According to HSE06 ΔSCF on r²SCAN+rVV10 geometries, an F atom (in F4W; bonded to W; one of 2 alike) of the adsorbed product of the step WF5* → WF4* + F* (earlier: WF6 dissociates at its bond to F) on clean monoclinic ZrO2(-111) slab (adsorbate coverage of 0.75 per nm²) (remark: its lab check passed, but had no case like this; the product may have lower forms) has an EB(F 1s) (adsorbate-free surface E_vac = 0, calibrated to one experimental line) of 690.67 eV.